First-principles data

Task: estimate the MACE-MPA-0 (machine-learned potential) result for BaSrHfTiO6 (F-43m) (remark: doubtful: the cell and its end members may not have kept one structure).
Answer: ΔH$_{mix}$ relative to BaSrTi$_{2}$O$_{6}$ (Fm$\bar{3}$m) and BaSrHf$_{2}$O$_{6}$ (Fm$\bar{3}$m) 3.357 meV/atom